Computed values

Q: What does r2SCAN give for a Se atom occupying an O lattice site (SeO) in tungsten oxide WO3 (space group P2_1/c) (4e site, 2-fold W coordination, ⟨d⟩ = 1.97 Å)?
A: The minimum Se–W interatomic distance in charge state 0 is 2.30 Å and the displacement of Se from the lattice site in charge state 0 is 0.82 Å.